Calculations on gaseous SiEt(OMe) (name: ethyl(methoxo)silicon) with binary-encounter-Bethe (BEB) theory on G0W0 levels//ωB97X-D3(BJ) (remark: not checked against measurements) yield a peak position of the electron-impact ionization cross section of 70 eV.
Calculations on an O atom (bonded to 1 In and 2 Zn; 2.72 Å from the defect) at interstitial H (charge +1; as a hydroxyl; nearest metals Zn at 2.4 Å, Ga at 2.4 Å, Zn at 2.6 Å, In at 2.7 Å and Ga at 3.3 Å) in amorphous In-Ga-Zn oxide (In:Ga:Zn = 1:1:4) with r2SCAN meta-GGA (remark: such values missed their lab check; a learned potential made the glass; includes a lasting rearrangement of the glass) yield an electric quadrupole coupling constant C_Q of the O-17 nucleus of 3.76 MHz and an asymmetry ηQ of the quadrupole coupling tensor of 0.80.
With r2SCAN meta-GGA, we obtain for interstitial H near the interface of Hf0.5Zr0.5O2/SiO2 on Si(001) (0.7 Å into the amorphous SiO2 from interface 2, the first interface of SiO2 with Hf0.5Zr0.5O2, bonded to 1 O at charge +1, bonded to 1 Hf + 1 Zr at charge -1, Fermi level at the VBM of Si, against H2 molecules) (remark: one site in one model; its depth differs with its charge; not checked against measurements) a formation energy, charge state -1 of 0.53 eV.
With HSE06-D3(BJ) on r2SCAN+rVV10 geometries, we obtain for boron phosphide stacked AbA Ac on WSSe whose S, W and Se planes run from the bottom up (sites lettered from the bottom, anions in capitals, strained to a common lattice) (remark: not checked against measurements; sensitive to the layer spacing, which this method didn't relax) a ΔE w.r.t. AbA Ba stacking of 44.22 meV per unit cell.
With RPBE + defect scattering theory, we obtain for the V(Al)–O(i) complex in monoclinic Al8Mo3 (C2/m) (vacancy on the 4i Al site whose nearest neighbor is Al at 2.65 Å, cell with β = 101°) (remark: not checked against measurements; only the initial slope, as a whole at.% may add far less; may not be converged with the cell's size) an isotropic average of the dilute-limit defect resistivity per at.% of 4340 μΩ cm per at.%.
With HSE06 hybrid DFT, we obtain for a Pb(Ga) center in cubic ordered Ga0.25Al0.75P (P-43m) (an ordered alloy) (remark: spin-orbit coupling matters here, and is left out; this method missed its lab check) a (0/+) CTL above the VBM of 1.76 eV, a donor ionization energy (0/+) of 0.54 eV, an acceptor ionization energy (−/0) of 2.12 eV and a (−/0) CTL below the CBM of 0.18 eV.
With HISS, we obtain for a Si vacancy near the Si3N4/Si(111) interface (4.6 Å into the Si from interface 1, at a site bonded to 4 Si) (remark: one site in one model; a nearby site is lower; a lower state of another sort isn't counted; the same calculation in HSE06 missed its lab check) an effective electron correlation energy, U_eff, of the defect in charge state +1 of 0.53 eV and an effective electron correlation energy, U_eff, of the defect in charge state 0 of 0.65 eV.
Calculations on GaN (P63mc) with Y on 6.25% of the Ga sites (2.7×10²¹ cm⁻³) (periodic array of neutral dopants, at the undoped r2SCAN lattice, no spin-orbit coupling) with LAK on r2SCAN geometries (remark: not checked against measurements) yield a doped-to-undoped conduction band velocity ratio at the filling level for one electron per dopant, corrected for supercell band folding of 0.97, a spectral weight retained by the unfolded CB at the energy that one electron per dopant would fill it to of 89 %, an Y-projected weight of the conduction band at the EF expected for one electron per dopant of 3.5 % and a projection of the pristine host conduction band onto the atom the dopant replaces, at the Fermi energy assuming one electron per dopant of 2.3 %.